Simulation summary

formula; space group; system; lab value; functional; remark; result
NbCo5; Cmmm; -; -; DFT (r2SCAN); -; "D(E) averaged from about 0.2 eV below to about 0.2 eV above E_F 0.656 states/eV per atom; DOS spin polarization near E_F -58.82 %; largest single-site spin moment (m_max) 1.764 μ_B"
AlIn₅P₆; Pmm2, orthorhombic; neutral antisite Al on the P sublattice (Al_P) (site 3 of 4), periodic cell with 24 atoms; -; DFT (PBEsol); doubtful; "total magnetic moment per cell 0.207 μ_B; largest single-site spin moment (m_max) 0.013 μ_B"
CdAt₂; R3̄m, rhombohedral; 2D sheet, 1 ML; -; r²SCAN+D3(BJ); -; electron affinity χ 3.68 eV
ZnTe; -; Ti-on-Zn substitution (Ti_Zn), 1-in-16 replacement; undoped ZnTe (zincblende, F-43m): band gap 2.3 eV; hybrid DFT (HSE06); -; "theoretical largest eigenvalue gap in the neighborhood of the Fermi level 1.890 eV; theoretical E_gap (HOMO-LUMO) 1.890 eV; total magnetic moment per cell 2 μ_B; largest single-site spin moment (m_max) 1.677 μ_B"
CePd2In8; C2/m; -; -; PET-OMat-S (machine-learned potential); -; Debye temperature Θ_D from the average sound velocity 192.2 K
Ga₂InSb₃; Cmc2₁, orthorhombic; (110) surface, 8.6 Å slab; -; DFT (PBEsol); -; IP 4.71 eV
Hf4S4SeTe3; P3m1; P substituting for S (site 2 of 4), 1 in 12; -; r²SCAN+D3(BJ); -; ΔE_sub 2.50 eV
AgCu9; P4/mmm; (110) surface, 7.3 Å film; -; vdW-DF2; -; D(E) averaged from about 0.2 eV below to about 0.2 eV above E_F 0.309 states/eV per atom
W₂La₃N₆; I4/mmm, tetragonal; (101) surface, 7.8 Å slab; -; DFT (r2SCAN); -; "nearest-neighbor distance averaged over all atoms 2.114 Å; distance between the top and bottom atomic planes of the slab 7.447 Å; closest atom–atom distance 1.807 Å"
Sc6As3SeS2; C2/m; neutral Sc-on-As antisite (site 2 of 2), 36-atom cell; -; r²SCAN+SOC; -; D(E) averaged from about 0.4 eV below to about 0.4 eV above E_F 0.500 states/eV per atom
Mg₂SeTe; R3m, rhombohedral; (112̄0) surface, 6.6 Å slab; -; HSE12; -; electron affinity χ 2.93 eV
Pd₄Nb; I4/m, tetragonal; (100) surface, 15.6 Å slab; -; hybrid DFT (HSE06); -; theoretical E_g 0.00 eV